First-principles data

RPBE//r2SCAN+rVV10 run on α-cristobalite SiO2(101) with 4.9 single silanols per nm², reaction O-Cu(dmap)* + H2 → O-CuH* + Hdmap (co-reactant's ligand exchange; following O-H* + Cu(dmap)2 → O-Cu(dmap)* + Hdmap; the grafted Cu is bonded to one O and one OH of the surface; dmap = 1-dimethylamino-2-propoxo), 1.63 nm² cell (remark: r2SCAN+rVV10 missed its lab check on barriers; the reference surface relaxed to a lower form) finished: activation barrier from the adsorbed state = 1.10 eV, apparent barrier referenced to separated reactants = 1.14 eV, reverse barrier from the adsorbed products = 0.61 eV, overall energy barrier including desorption (largest rise from any state to a later one) = 1.14 eV